ScRuB2 in Pnma / anisotropic Eliashberg theory in r2SCAN / Tc within anisotropic Migdal-Eliashberg theory at the r2SCAN level: 11.3 K